Simulation summary

With HSE06, we obtain for the La-Ni-Bi compound LaNiBi [F-43m] (+1.2% shear, axes [001] and [110]) (remark: without LO-TO splitting) an ω_max(Γ) of 141 cm^-1. Calculations on titanium zirconium molybdenum carbide (Ti4ZrMo3C4) [R3m] with PBEsol yield a heat of formation of -0.5 eV atom⁻¹. Calculations on PbCd4Te2Se3 [Cm] with PBEsol yield a static dielectric constant κ of 13. With PBEsol, we obtain for calcium zirconium sulfide (Ca6ZrS8) [Fm-3m] a cell volume per atom of 23 A^3/atom. Calculations on Na3 P2 Sb1 Sr3 [P-62m] with r2SCAN yield a hole effective mass mh* harmonically averaged over directions of 0.429 mₑ. Calculations on the Ti-Ru compound TiRu7 [Fm-3m] with r2SCAN (remark: without LO-TO splitting) yield an ω_max(Γ) of 221 cm^-1. With PBEsol+D3(BJ), we obtain for orthorhombic copper germanate (remark: not the ground state) a net spin moment of 0.1 Bohr magnetons per atom. With PET-OMat-S (machine-learned potential), we obtain for yttrium oxyselenide (Y2O2Se) [P-3m1] ((0001) plane strained biaxially by +1.2%) a cell volume per atom of 18 A^3/atom. Calculations on ordered Cs2MgSn0.5Si0.5 [Amm2] with SCAN yield an electron effective mass m* of 0.23 mₑ. Calculations on the Ba-Sr-Ga compound BaSrGa [F-43m] with HISS yield a DOS within ~0.2 eV of EF of 1.171 states/eV per atom, an average Fermi velocity of 2.423 10⁵ m/s, a Voigt–Reuss–Hill shear modulus of 9.31 GPa, a Young's modulus (Voigt–Reuss–Hill average) of 24.00 GPa, an elastic stiffness constant C11 of 41.23 GPa and an elastic stiffness constant C12 of 7.84 GPa. With PET-MAD-S 1.6+D3(BJ) (machine-learned potential), we obtain for Se1 Te2 Zn3 [I-4m2] (remark: doubtful) a lattice thermal conductivity at 300 K, averaged over x, y and z of 16.57 W/m·K, a κL perpendicular to c at 300 K of 17.89 W/m·K and an average lattice thermal conductivity of the isotopically pure crystal at 300 K of 17.26 W/m·K. With PBEsol, we obtain for hafnium zirconium vanadium nitride (HfZrVN3) [P-6m2] a lowest zone-center optical phonon frequency (negative if imaginary) of 62.79 cm^-1, a phonon-limited basal-plane resistivity at 300 K of 85.15 micro-ohm cm, a c-axis electron-phonon resistivity at 300 K of 67.87 micro-ohm cm, an e-ph coupling constant of 0.755 and an electronic mean free path at T = 300 K of 1.909 nm.